Simulation summary

Within LDA, Pca2₁ ZrO2 with 6.25% Ti on the cation sites (film orientation (111), biaxial strain +1%, one Zr30Ti2O64 SQS, switching path: uniform, via tetragonal) (remark: not checked against measurements) is found to have a polarization switching barrier of 37.2 meV per formula unit, an energy offset of the reversed-polarization state from the starting state, without dopant migration of 4.4 meV per formula unit and a half the switched polarization along c of 53.8 μC cm⁻².
polar o-ZrO2 co-doped with cation-site La (12.5%) and anion-site F (6.25%) (fully relaxed, one Zr28La4O60F4 SQS, uniform switching through the tetragonal P4_2/nmc structure) was studied in r2SCAN+rVV10 (remark: not checked against measurements), where its polarization switching barrier equals 46.0 meV per formula unit, its energy offset of the reversed-polarization state from the starting state, without dopant migration equals 35.6 meV per formula unit and its half the switched polarization along c equals 42.2 μC cm⁻².